Computed values

Ag2SiF8 [C2/m] / r²SCAN / Ag 4d orbital occupancy per atom: 9.3 / occupied Ag 4d band center relative to the valence band maximum: -2.17 eV / Si 3p orbital occupancy per atom: 0.6 / occupied Si 3p band center relative to the valence band maximum: -5.40 eV / F 2p orbital occupancy per atom: 5.6 / occupied F 2p band center relative to the valence band maximum: -3.20 eV
Ac2MnCrO6 [Cmmm] / r2SCAN+U / Ac 5f orbital occupancy per atom: 0.4 / EF-referenced center of mass of the occupied Ac 5f partial DOS: -3.99 eV / O 2p orbital occupancy per atom: 4.9 / EF-referenced center of mass of the occupied O 2p partial DOS: -4.01 eV
C16H16N4O6S2 [P-1] / r2SCAN+rVV10 / C 2p orbital occupancy per atom: 2.8 / occupied C 2p band center relative to the valence band maximum: -5.06 eV / H 1s orbital occupancy per atom: 0.6 / occupied H 1s band center relative to the valence band maximum: -7.06 eV / O 2p orbital occupancy per atom: 4.9 / occupied O 2p band center relative to the valence band maximum: -3.22 eV
LaCoRhP2 [I-4m2] / r²SCAN / La 5d orbital occupancy per atom: 2.2 / EF-referenced center of mass of the occupied La 5d partial DOS: -2.91 eV / La 4f orbital occupancy per atom: 0.2 / EF-referenced center of mass of the occupied La 4f partial DOS: -1.93 eV / Co 3d orbital occupancy per atom: 7.9 / EF-referenced center of mass of the occupied Co 3d partial DOS: -2.38 eV
Mn2Fe4Ge2C [Fmmm] / r²SCAN / Mn 3d orbital occupancy per atom: 5.7 / EF-referenced center of mass of the occupied Mn 3d partial DOS: -2.78 eV / Fe 3d orbital occupancy per atom: 6.7 / EF-referenced center of mass of the occupied Fe 3d partial DOS: -2.70 eV / Ge 4s orbital occupancy per atom: 1.5 / EF-referenced center of mass of the occupied Ge 4s partial DOS: -9.74 eV
In2SnSb3 [Cc] / r2SCAN+rVV10 / In 5s orbital occupancy per atom: 1.2 / EF-referenced center of mass of the occupied In 5s partial DOS: -6.57 eV / In 5p orbital occupancy per atom: 1.8 / Sn 5s orbital occupancy per atom: 1.6 / EF-referenced center of mass of the occupied Sn 5s partial DOS: -7.75 eV / Sn 5p orbital occupancy per atom: 2.3
PtI3 [C2/c] / r2SCAN+rVV10 / Pt 5d orbital occupancy per atom: 8.7 / occupied Pt 5d band center relative to the valence band maximum: -3.27 eV / I 5p orbital occupancy per atom: 5.1 / occupied I 5p band center relative to the valence band maximum: -2.51 eV
SrCa3Pt [Cm] / r²SCAN / Pt 5d orbital occupancy per atom: 9.5 / EF-referenced center of mass of the occupied Pt 5d partial DOS: -3.07 eV
Ti2Cr4Si3C3 [C2/c] / r²SCAN / Ti 3d orbital occupancy per atom: 2.9 / EF-referenced center of mass of the occupied Ti 3d partial DOS: -2.95 eV / Cr 3d orbital occupancy per atom: 5.2 / EF-referenced center of mass of the occupied Cr 3d partial DOS: -2.87 eV / Si 3p orbital occupancy per atom: 2.9 / C 2p orbital occupancy per atom: 3.2
C9H6F3N [P21/c] / r2SCAN+rVV10 / C 2p orbital occupancy per atom: 2.7 / occupied C 2p band center relative to the valence band maximum: -4.37 eV / H 1s orbital occupancy per atom: 0.7 / occupied H 1s band center relative to the valence band maximum: -4.97 eV / N 2p orbital occupancy per atom: 3.5 / occupied N 2p band center relative to the valence band maximum: -2.43 eV
BSCCO-2212 (Sr2CaBi2Cu2O8) [Ccc2] / r2SCAN+U+rVV10 / O 2p orbital occupancy per atom: 5.2 / occupied O 2p band center relative to the valence band maximum: -3.54 eV
GdOAt [P4/nmm] / r2SCAN+rVV10 / Gd 5d orbital occupancy per atom: 1.3 / occupied Gd 5d band center relative to the valence band maximum: -3.31 eV / Gd 4f orbital occupancy per atom: 7.1 / occupied Gd 4f band center relative to the valence band maximum: -3.98 eV / O 2p orbital occupancy per atom: 4.8 / occupied O 2p band center relative to the valence band maximum: -3.37 eV
RhPaTiO6 [P42nm] / r²SCAN / Ti 3d orbital occupancy per atom: 1.9 / occupied Ti 3d band center relative to the valence band maximum: -4.20 eV / O 2p orbital occupancy per atom: 4.7 / occupied O 2p band center relative to the valence band maximum: -3.69 eV
Sr2ZnZrS5 [Cmc21] / r²SCAN / Zn 3d orbital occupancy per atom: 10 / occupied Zn 3d band center relative to the valence band maximum: -6.08 eV / Zr 4d orbital occupancy per atom: 2.6 / S 3p orbital occupancy per atom: 5.1 / occupied S 3p band center relative to the valence band maximum: -2.06 eV
C3H14FGe2InN2O7 [P-1] / r2SCAN+rVV10 / N 2p orbital occupancy per atom: 4.1 / occupied N 2p band center relative to the valence band maximum: -4.30 eV / H 1s orbital occupancy per atom: 0.6 / occupied H 1s band center relative to the valence band maximum: -4.91 eV / In 5s orbital occupancy per atom: 0.6 / occupied In 5s band center relative to the valence band maximum: -4.63 eV
ScHfZr4Si4 [P4/m] / r²SCAN / Si 3p orbital occupancy per atom: 3.0 / EF-referenced center of mass of the occupied Si 3p partial DOS: -2.98 eV
C2H9B3Cl2N4 [P-1] / r2SCAN+rVV10 / N 2p orbital occupancy per atom: 4.1 / occupied N 2p band center relative to the valence band maximum: -5.17 eV / Cl 3p orbital occupancy per atom: 5.3 / occupied Cl 3p band center relative to the valence band maximum: -3.60 eV
Ca2YRuO6 [Pc] / r²SCAN / Y 4d orbital occupancy per atom: 1.2 / occupied Y 4d band center relative to the valence band maximum: -2.95 eV / Ru 4d orbital occupancy per atom: 5.5 / occupied Ru 4d band center relative to the valence band maximum: -4.07 eV / O 2p orbital occupancy per atom: 5.0 / occupied O 2p band center relative to the valence band maximum: -2.46 eV
rock-salt NpP / r²SCAN / Np 6d orbital occupancy per atom: 2.3 / Np 5f orbital occupancy per atom: 4.0 / EF-referenced center of mass of the occupied Np 5f partial DOS: -0.84 eV / P 3p orbital occupancy per atom: 3.6 / EF-referenced center of mass of the occupied P 3p partial DOS: -2.60 eV
Hf2TiPd4As4 [Pm] / r²SCAN / Hf 5d orbital occupancy per atom: 3.1 / EF-referenced center of mass of the occupied Hf 5d partial DOS: -3.27 eV / Ti 3d orbital occupancy per atom: 2.8 / EF-referenced center of mass of the occupied Ti 3d partial DOS: -2.26 eV / Pd 4d orbital occupancy per atom: 9.2 / EF-referenced center of mass of the occupied Pd 4d partial DOS: -3.78 eV
Ag2CuBr2Cl [Cmc21] / r2SCAN+rVV10 / Ag 4d orbital occupancy per atom: 9.9 / occupied Ag 4d band center relative to the valence band maximum: -3.62 eV / Cu 3d orbital occupancy per atom: 9.8 / occupied Cu 3d band center relative to the valence band maximum: -1.14 eV / Br 4p orbital occupancy per atom: 5.5 / occupied Br 4p band center relative to the valence band maximum: -3.91 eV
Cu2Ag5 [I4/mmm] / r²SCAN / Cu 3d orbital occupancy per atom: 9.8 / EF-referenced center of mass of the occupied Cu 3d partial DOS: -2.79 eV / Ag 4d orbital occupancy per atom: 9.9 / EF-referenced center of mass of the occupied Ag 4d partial DOS: -4.84 eV
Ge2WF8 [P-1] / r2SCAN+U+rVV10 / F 2p orbital occupancy per atom: 5.6 / occupied F 2p band center relative to the valence band maximum: -5.24 eV
Cs3Ba2CeO6 [C2/m] / r²SCAN / Cs 5p orbital occupancy per atom: 5.9 / EF-referenced center of mass of the occupied Cs 5p partial DOS: -7.81 eV / Ba 5p orbital occupancy per atom: 5.9 / EF-referenced center of mass of the occupied Ba 5p partial DOS: -10.61 eV / Ce 5d orbital occupancy per atom: 1.6 / EF-referenced center of mass of the occupied Ce 5d partial DOS: -1.59 eV